Computed values

CoAs<sub>2</sub>O<sub>4</sub> (P4<sub>2</sub>/mbc)
functional: r2SCAN+U
largest atom-resolved magnetic moment: 2.59 μB
magnetic polarization J: 0.00 T
FM stabilisation energy against the most favourable competing order: -6 meV per magnetic atom

CoCrO4 (Cmcm)
functional: HSE06
largest atom-resolved magnetic moment: 2.61 μB
magnetic polarization J: 0.00 T
FM stabilisation energy against the most favourable competing order: -3 meV per magnetic atom